Calculations on Ba2CaB2S6 (C2/m) with PBEsol yield a lowest ω_opt(Γ) (< 0 if imaginary) of 54.69 cm-1.
Calculations on HfAu5 (Cmmm) with PBEsol yield a lowest ω_opt(Γ) (< 0 if imaginary) of 60.31 cm-1.
Calculations on AuCoF6 (P-1) with rVV10 yield a lowest ω_opt(Γ) (< 0 if imaginary) of 93.13 cm-1.
With PBEsol, we obtain for MgRh4Ge6 (I-42m) a lowest ω_opt(Γ) (< 0 if imaginary) of 94.15 cm-1.
Calculations on SrCa2Zn3 (P4/mmm) with MACE-MPA-0 (machine-learned potential) yield a lowest ω_opt(Γ) (< 0 if imaginary) of 60.36 cm-1.
Calculations on LaRuNiGa2 (P4/nmm) with MACE-MPA-0 (machine-learned potential) yield a lowest ω_opt(Γ) (< 0 if imaginary) of 11.93 cm-1.
With PET-MAD-S 1.6 (machine-learned potential), we obtain for Ta5Pd (Cmmm) a lowest ω_opt(Γ) (< 0 if imaginary) of 77.18 cm-1.
Calculations on KNaCu2Te2 (P-3m1) with MACE-MPA-0 (machine-learned potential) yield a lowest ω_opt(Γ) (< 0 if imaginary) of 33.19 cm-1.
With PET-MAD-S 1.6 (machine-learned potential), we obtain for LaYGeSe (R3m) a lowest ω_opt(Γ) (< 0 if imaginary) of 100.6 cm-1.
With r2SCAN, we obtain for MnCo3Al2 (P4/mmm) a lowest ω_opt(Γ) (< 0 if imaginary) of 159.9 cm-1.
With PET-MAD-S 1.6 (machine-learned potential), we obtain for MgSnP (R-3m) a lowest ω_opt(Γ) (< 0 if imaginary) of 39.10 cm-1.
With PBEsol, we obtain for Hf5Ru4Co (P4/mmm) a lowest ω_opt(Γ) (< 0 if imaginary) of 44.96 cm-1.
Calculations on Bi2Sb2S3Se3 (Pmc2_1) with rVV10 yield a lowest ω_opt(Γ) (< 0 if imaginary) of 15.85 cm-1.
Calculations on BiSbSeTe2 (Cm) with MACE-MPA-0+D3(BJ) (machine-learned potential) yield a lowest ω_opt(Γ) (< 0 if imaginary) of 38.64 cm-1.
Calculations on Ti2Au3 (P4/nmm) with MACE-MPA-0 (machine-learned potential) yield a lowest ω_opt(Γ) (< 0 if imaginary) of 49.73 cm-1.
With PET-OMat-S (machine-learned potential), we obtain for BeHg3S4 (I-42m) a lowest ω_opt(Γ) (< 0 if imaginary) of 34.78 cm-1.